compound, space group, method, heat of formation [eV atom⁻¹]
ordered ZrS1.5Te0.5, P3m1, r²SCAN+D3(BJ), -1.66